DFT results

formula & system & functional & remark & core-level Al 2p3/2 binding-energy shift (relative to the substrate's own line) [eV] & initial-state part of the Al 2p3/2 shift (relative to the substrate's own line) [eV] & final-state (screening) part of the Al 2p3/2 shift (relative to the substrate's own line) [eV] \\
\hline
clean α-Al$_2$O$_3$(0001) slab & surface Al atom (bonded to 3 O, and to F of the adsorbate; 0.6 Å above the adsorbate-free surface's top heavy atom) beside intact adsorbed MoF6, coverage 0.73 × 10¹⁴ cm⁻² & r2SCAN ΔSCF on r2SCAN+rVV10 geometries & its lab check passed, but had no case like this; partly dissociated, with a bond stretched by over 18%; at best metastable, as a reacted form is lower; a bond of the surface opens & 0.80 & 0.34 & 0.46 \\